Calculations on Li₂ScSe₄Y [P2/m] with PBEsol yield a lattice constant a of 6.745 Å, a cell length b of 3.914 Å, a c-axis lattice parameter of 6.780 Å, a calculated density of 4.563 g/cm³, an average distance from each atom to its closest neighbor of 2.737 Å and a lattice angle β of the conventional cell of 109.6 °.